DFT results

At the r²SCAN+rVV10 level, a surface Hf atom (bonded to 4 O and 4 F; 2.4 Å below the adsorbate-free surface's top heavy atom) beside reacted AlMe3 (split into CH3Al (on F) and C2H6 (with no bond to the surface)) on fluorinated monoclinic HfO₂(1̄11) surface (18.3 F/nm²) (areal coverage of 0.76 per square nanometer) (remark: the surface is metastable, as it has a lower form; other products may be lower) shows a shortest bond length Hf-O of 2.08 Å, a longest bond length Hf-O of 2.21 Å, a shortest bond length Hf-F of 2.18 Å and a longest bond length Hf-F of 2.37 Å.